DFT results

AuAsSe (No. 11) (at 1.5 gigapascals) was studied in r2SCAN meta-GGA, where its volume equals 20 Å^3/atom.
BeCd₃S₂Te₂ (No. 6) was studied in HSE06 hybrid DFT, where its lattice parameter along the a axis equals 7.294 Å, its b-axis length equals 4.228 Å, its unit-cell edge length c equals 7.439 Å, its ρ equals 5.135 g/cm³, its nearest-neighbor distance averaged over all atoms equals 2.415 Å and its ∠(a, c) of the conventional cell equals 110.3 deg.
Within HSE06 hybrid DFT, Al₄HgCaGe₂ (No. 166) (remark: doubtful: it includes the strain energy of another functional's geometry) is found to have a formation energy from the elements of -0.2 eV/atom.
Within DFT (PBEsol), HgCuAgGeSe₄ (No. 40) is found to have a formation energy from the elements of -0.1 eV/atom.
Within r2SCAN+D3(BJ), NbS2H (R3m) is found to have a hole effective mass (harmonic mean over directions) of 0.909 mₑ.
Mn4GaTl (Cmmm) was studied in MGGAC, where its density of electronic states g(E) within roughly 0.2 eV on either side of the Fermi level equals 0.976 states/eV per atom.
InSn₄AuSb₄ (No. 3) (at 4.5 gigapascals) was studied in HSE06 hybrid DFT, where its calculated band-gap energy equals 0.0 eV.
Zr2InN (P63/mmc) (+1% uniaxial strain along [0001]) was studied in HSE06 hybrid DFT, where its volume equals 17 Å^3/atom.
Within r2SCAN meta-GGA, Ni₂PtRu₃ (No. 156) is found to have a formation energy from the elements of 0.1 eV/atom.
Al₃B₃Sb₄As₂ (No. 156) ((0001) in-plane biaxial strain of -0.8%) was studied in r2SCAN+SOC, where its density of electronic states g(E) within roughly 0.4 eV on either side of the Fermi level equals 0.089 states/eV per atom, its energy relative to the unstrained structure equals 1.451 meV/atom and its mean in-plane stress (negative in compression) equals -1.324 GPa.
Au₂Ni (No. 139) was studied in DFT (PBEsol) (remark: doubtful: two programs disagree under PBEsol), where its 193 nm refractive index equals 1.546.
Within DFT (PBEsol), NiAs-type niobium(II) sulfide (No. 194) is found to have a density of electronic states g(E) within roughly 0.2 eV on either side of the Fermi level of 0.663 states/eV per atom, a mean Fermi velocity ⟨vF⟩ of 5.414 10⁵ m/s, a shear modulus (VRH average) of 110.6 GPa, a Young's modulus (Voigt–Reuss–Hill average) of 280.1 GPa, a C11 of 278.2 GPa and a C12 of 144.8 GPa.